Calculated properties

Calculations on Ho₃BiO₃ (C2/m) (temperature: 300) with DFT (r2SCAN) yield a phonon thermal conductivity κph in the direction where it is highest, from the Boltzmann equation with r2SCAN at 300 K of 2.65 W/m-K, an isotopically pure average lattice thermal conductivity at 300 K (r2SCAN, BTE) of 1.99 W/m-K, a four-phonon contribution to the total scattering rate of heat-carrying phonons at 300 K (BTE, r2SCAN) of 15 %, a thermal-conductivity-weighted median phonon mean free path at 300 K from r2SCAN BTE calculations of 21.9 nm, a lattice thermal conductivity along the a axis at 300 K from the Boltzmann transport equation with r2SCAN of 1.80 W/m-K and a lattice thermal cond. κ_latt ∥ b (T = 300 K, r2SCAN, Boltzmann eq.) of 2.65 W/m-K.

With DFT (r2SCAN), we obtain for CuRhO2 (P63/mmc) (temperature: 300) a phonon thermal conductivity κph in the direction where it is highest, from the Boltzmann equation with r2SCAN at 300 K of 86.68 W/m-K, a minimum principal component of κph(300 K) from the BTE at the r²SCAN level of 84.68 W/m-K, a lattice thermal conductivity anisotropy ratio κ_max/κ_min at 300 K (BTE, r2SCAN) of 1.02, an isotopically pure average lattice thermal conductivity at 300 K (r2SCAN, BTE) of 89.04 W/m-K, an average phonon linewidth-to-frequency ratio at 300 K from the Boltzmann transport equation with r2SCAN of 0.4 % and a wave-like tunneling fraction of the lattice thermal conductivity at 300 K from the Boltzmann transport equation with r2SCAN of 0.0 %.

Calculations on RaPdF₆ (R-3) (temperature: 300) with DFT (r2SCAN) yield a phonon thermal conductivity κph in the direction where it is highest, from the Boltzmann equation with r2SCAN at 300 K of 3.71 W/m-K, a smallest principal value of the lattice thermal conductivity tensor at 300 K calculated with the r²SCAN functional of 1.76 W/m-K, a κph anisotropy (most conductive over least conductive direction) at T = 300 K in r2SCAN of 2.1, an isotopically pure average lattice thermal conductivity at 300 K (r2SCAN, BTE) of 2.41 W/m-K, a mean relative phonon linewidth at 300 K (r2SCAN) of 2.9 % and a wave-like tunneling fraction of the lattice thermal conductivity at 300 K from the Boltzmann transport equation with r2SCAN of 5 %.

Calculations on KAuO₂ (Pmmm) (temperature: 300) with DFT (r2SCAN) yield a phonon thermal conductivity κph in the direction where it is highest, from the Boltzmann equation with r2SCAN at 300 K of 30.04 W/m-K, a smallest principal value of the lattice thermal conductivity tensor at 300 K calculated with the r²SCAN functional of 2.08 W/m-K, a κph anisotropy (most conductive over least conductive direction) at T = 300 K in r2SCAN of 14.4, an isotopically pure average lattice thermal conductivity at 300 K (r2SCAN, BTE) of 11.65 W/m-K, a mean relative phonon linewidth at 300 K (r2SCAN) of 2.3 % and a wave-like tunneling fraction of the lattice thermal conductivity at 300 K from the Boltzmann transport equation with r2SCAN of 1 %.

Calculations on PbO (P2₁3) (temperature: 300) with DFT (r2SCAN) yield a phonon thermal conductivity κph in the direction where it is highest, from the Boltzmann equation with r2SCAN at 300 K of 5.23 W/m-K, an isotopically pure average lattice thermal conductivity at 300 K (r2SCAN, BTE) of 5.24 W/m-K, a four-phonon contribution to the total scattering rate of heat-carrying phonons at 300 K (BTE, r2SCAN) of 7 % and a thermal-conductivity-weighted median phonon mean free path at 300 K from r2SCAN BTE calculations of 49.4 nm.

With DFT (r2SCAN), we obtain for Ag₂BeSiO₄ (C222) (temperature: 300) a phonon thermal conductivity κph in the direction where it is highest, from the Boltzmann equation with r2SCAN at 300 K of 35.30 W/m-K, an isotopically pure average lattice thermal conductivity at 300 K (r2SCAN, BTE) of 28.87 W/m-K, a four-phonon contribution to the total scattering rate of heat-carrying phonons at 300 K (BTE, r2SCAN) of 13 % and a thermal-conductivity-weighted median phonon mean free path at 300 K from r2SCAN BTE calculations of 31.4 nm.

With DFT (r2SCAN), we obtain for Ca2GaTaO6 (P21/c) (temperature: 300, grain: 20) a phonon thermal conductivity κph in the direction where it is highest, from the Boltzmann equation with r2SCAN at 300 K of 5.94 W/m-K, an isotopically pure average lattice thermal conductivity at 300 K (r2SCAN, BTE) of 5.62 W/m-K, a four-phonon contribution to the total scattering rate of heat-carrying phonons at 300 K (BTE, r2SCAN) of 6 % and a thermal-conductivity-weighted median phonon mean free path at 300 K from r2SCAN BTE calculations of 32.7 nm.

Calculations on Pb3SnSiS7 (P63) (temperature: 300) with DFT (r2SCAN) yield a phonon thermal conductivity κph in the direction where it is highest, from the Boltzmann equation with r2SCAN at 300 K of 0.74 W/m-K, an isotopically pure average lattice thermal conductivity at 300 K (r2SCAN, BTE) of 0.52 W/m-K, a four-phonon contribution to the total scattering rate of heat-carrying phonons at 300 K (BTE, r2SCAN) of 20 %, a thermal-conductivity-weighted median phonon mean free path at 300 K from r2SCAN BTE calculations of 2.9 nm, a lattice thermal conductivity along the a axis at 300 K from the Boltzmann transport equation with r2SCAN of 0.38 W/m-K and a lattice thermal cond. κ_latt ∥ b (T = 300 K, r2SCAN, Boltzmann eq.) of 0.38 W/m-K.

Calculations on YNb3S6 (R32) (temperature: 300) with DFT (r2SCAN) yield a phonon thermal conductivity κph in the direction where it is highest, from the Boltzmann equation with r2SCAN at 300 K of 15.23 W/m-K, a smallest principal value of the lattice thermal conductivity tensor at 300 K calculated with the r²SCAN functional of 6.07 W/m-K, a κph anisotropy (most conductive over least conductive direction) at T = 300 K in r2SCAN of 2.5, an isotopically pure average lattice thermal conductivity at 300 K (r2SCAN, BTE) of 12.27 W/m-K, a mean relative phonon linewidth at 300 K (r2SCAN) of 0.4 % and a wave-like tunneling fraction of the lattice thermal conductivity at 300 K from the Boltzmann transport equation with r2SCAN of 1 %.

Calculations on KTm₂PS₂ (P-3m1) (temperature: 300) with DFT (r2SCAN) yield a phonon thermal conductivity κph in the direction where it is highest, from the Boltzmann equation with r2SCAN at 300 K of 6.81 W/m-K, an isotopically pure average lattice thermal conductivity at 300 K (r2SCAN, BTE) of 5.36 W/m-K, a four-phonon contribution to the total scattering rate of heat-carrying phonons at 300 K (BTE, r2SCAN) of 8 % and a thermal-conductivity-weighted median phonon mean free path at 300 K from r2SCAN BTE calculations of 32.2 nm.

With DFT (r2SCAN), we obtain for Cs₂HfCl₆ (P-3m1) (temperature: 300) a phonon thermal conductivity κph in the direction where it is highest, from the Boltzmann equation with r2SCAN at 300 K of 0.47 W/m-K, an isotopically pure average lattice thermal conductivity at 300 K (r2SCAN, BTE) of 0.43 W/m-K, a four-phonon contribution to the total scattering rate of heat-carrying phonons at 300 K (BTE, r2SCAN) of 23 % and a thermal-conductivity-weighted median phonon mean free path at 300 K from r2SCAN BTE calculations of 5.2 nm.

Calculations on Ca3Mg2Cu2As4 (P-3m1) (temperature: 300) with r2SCAN+rVV10 yield a phonon thermal conductivity κph in the direction where it is highest, from the Boltzmann equation with r2SCAN at 300 K of 5.13 W/m-K, a lattice thermal conductivity along the least conductive direction at 300 K (dispersion-corrected r2SCAN) of 2.78 W/m-K, a r2SCAN+rVV10 anisotropy ratio (max/min) of the lattice thermal conductivity at 300 K of 1.8, an isotopically pure average lattice thermal conductivity at 300 K (r2SCAN, BTE) of 4.40 W/m-K, an average phonon linewidth-to-frequency ratio at 300 K from the Boltzmann transport equation with r2SCAN of 1.2 % and a wave-like tunneling fraction of the lattice thermal conductivity at 300 K from the Boltzmann transport equation with r2SCAN of 4 %.